DFT results

formula & symmetry & functional & remark & mixing enthalpy with respect to Cmmm Ni5Ag3 and Cmmm Co5Ag3 [meV atom⁻¹] \\
\hline
Co3Ni2Ag3 & Cmmm & LDA & doubtful: the cell and its end members may not have kept one structure & 16.63 \\